Computed values

[optB88-vdW//rev-vdW-DF2] the reaction SiHN(CH2CH(CH3)(O))(CH3)2* → SiN(CH2CH(CH3)(O))(CH3)2* + H* on Ni(111) (remark: not checked against measurements): reaction energy E_rxn, non-interacting separate adsorbates = -0.19 eV
[DFT (r2SCAN)] a-Ga-Zn-O (cation ratio Ga:Zn = 1:5), 9 O atoms (those within 4 Å of the defect) at interstitial H (charge -1; as H on metal; nearest metals Zn at 1.6 Å, Zn at 1.7 Å, Zn at 2.4 Å, Zn at 2.4 Å and Zn at 3.0 Å) (remark: not checked against measurements; a learned potential made the glass; usually not the lowest form at this charge; without the cell's charged background, about 0.2 eV higher per unit of positive charge): average initial-state O 1s BE shift vs. the same atoms in the defect-free cell = -0.01 eV
[DFT (PBEsol)] Rh in Fm-3m, #225, single B-step kink (close-packed step, triangular microfacet) on (111), no reconstruction, (17 19 9) vicinal surface with 7.7 Å wide terraces and a kink-kink distance of 12.0 Å, average for 7-fold coordinated Rh atoms (neighbors within 3.20 Å): displacement u⊥ from the bulk lattice site (normal to the vicinal plane, positive outwards) = -0.13 Å, average bond length change relative to bulk = -2.0 %, centroid of the occupied d-projected DOS with respect to EF = -2.36 eV
[binary-encounter-Bethe (BEB) theory on Hartree-Fock orbitals with an ωB97M-V threshold] gaseous Nb(iPr)F4, name: tetrafluoro(isopropyl)niobium (remark: not checked against measurements): total electron-impact ionization cross section Q_ion(100 eV) = 14.2 Å², total electron-impact ionization cross section Q_ion(200 eV) = 12.5 Å², total electron-impact ionization cross section Q_ion(500 eV) = 7.92 Å², total electron-impact ionization cross section Q_ion(1000 eV) = 4.97 Å²
[r2SCAN+rVV10//rev-vdW-DF2] CH3OH* → CH3* + OH* on Mo(110) precovered with 5.3 Cl atoms/nm², slab cell with a surface area of 1.12 nm² (remark: the same calculation in rev-vdW-DF2 missed its lab check on clean surfaces' barriers; the layer rearranges into a higher form than its reference, and a lower one may exist; a structure isn't fully relaxed; a lower path, on which other bonds change too, may exist): Ea,rev (from separately adsorbed products) = 2.56 eV
[r2SCAN+rVV10] tetragonal PbTiO3(001) thin film (space group P4mm) with iron (001) top and bottom electrodes shorted together, 17 cation planes with TiO2 terminal layers, bcc Fe electrodes taking the film's in-plane lattice constant, abrupt single-domain, planes numbered in the polarization direction (remark: not checked against measurements): out-of-plane polar cation–anion displacement δz in cation plane 13 = 0.30 Å, out-of-plane polar cation–anion displacement δz in cation plane 14 = 0.37 Å, out-of-plane polar cation–anion displacement δz in cation plane 15 = 0.26 Å, out-of-plane polar cation–anion displacement δz in cation plane 16 = 0.32 Å, out-of-plane polar cation–anion displacement δz in cation plane 17 = 0.16 Å
[PBEsol ΔSCF on r2SCAN geometries] beta-Si3N4 in P63/m, Hf on Si's site next to interstitial O, charge 0, atom: N with 1 O at 1.49 Å, 2 Si at 1.76 Å and 1 Hf at 2.15 Å, 1.5 Å from the defect (remark: such values missed their lab check): N 1s core-level shift relative to the same site in the perfect crystal = 1.93 eV, N 1s BE shift referenced to the mean over N sites in the pristine host = 2.03 eV
[HSE06-D3(BJ)//r2SCAN+rVV10] amorphous Si2N2O surface with 1.7 NH2/nm², 3.4 OH/nm² and 3.4 NH/nm², etch step (*N)(*O)2Si(NH2) + HF(g) + HF(g) → (*N)(*O)2SiF + HF(g) + NH3(g) (HF replacing NH2, with a second HF as the proton's relay), Si center, neighbors before reaction O (1.63 Å), O (1.64 Å), N (1.71 Å) and N (1.72 Å), scission of the 1.71 Å bond, 1.18 nm² cell (remark: one patch of a glass that a learned potential made; one site of one small amorphous model; the surface is metastable, as it has a lower form): calculated band gap of the thin slab before the reaction step, including surface states = 5.19 eV, HOMO level of the slab before the etch step (E_vac = 0) = -6.25 eV, lowest unoccupied level of the slab relative to the vacuum level before reaction = -1.06 eV
[PBEsol ΔSCF on r2SCAN+rVV10 geometries] fluorinated (-111) face of monoclinic-phase HfO2 carrying 18.3 fluorine atoms per square nanometer, S atom (bonded to H and C, and to Hf of the surface) of intact adsorbed BuSH, surface coverage 0.76 nm⁻² (remark: its lab check passed, but had no case like this; the surface is metastable, as it has a lower form; a bond of the surface opens): S 2p3/2 BE (vs. E_vac of the adsorbate-free surface, one-point calibration to experiment) = 169.69 eV
[DFT (r2SCAN)] Al diffusion along the Σ7 (21-30)[0001] symmetric tilt grain boundary in hcp Ru (remark: this method missed its lab check; may depend on the cell's width): migration energy of the Al–vacancy pair on Ru sites along [0001] = 1.82 eV, aluminum interstitial or interstitialcy migration barrier in the [4-510] direction = 3.39 eV
[DFT (PBEsol)] AlN(10-10) with all Al on-top sites singly occupied by OH and all N on-top sites by H, band of the bend of OH bonded to Al (the lower in wavenumber of 2 such; one mode per cell) at the reacting site after the step O-H* + MoO2Cl2 → O-MoO2Cl* + HCl, 0.9 nm² per periodic cell (remark: not checked against measurements; the product may have lower forms): surface-normal component of the infrared intensity per cell = 11 km/mol
[r2SCAN+rVV10] initially bare Si(111), with adatoms and rest atoms (2×2), after adsorbing 7.8 HCl per nm², 1.53 nm² cell (remark: a rebuilt layer, which a real surface needn't reach): average Bader charge, before surface modification, on surface Si atoms that receive 1 added H = 0.09 e, starting mean length of the surviving Si–Si back bonds at surface Si to which 1 added H will be bonded = 2.386 Å, mean Si–Si back-bond length after modification, intact back bonds of surface Si bonded to 1 added H = 2.346 Å